Simulation summary

Task: estimate the r2SCAN+rVV10 result for the etch step *AlF + HF(g) → *AlF-F + H (on 1 N) (HF splitting its H-F bond) on AlN(0001), with three F for every four top Al atoms (initial bonds (Å) of one N at the site: Al 1.91, Al 1.91, Al 1.91, Al 1.91, cell area (nm²): 1.00) (remark: not checked against measurements; a higher saddle may lie on the way; the polar slab has an unscreened field; the saddle covers only a later part of the step).
Answer: activation energy from the adsorbed state 1.21 eV and transition-state energy relative to the separated reactants -0.35 eV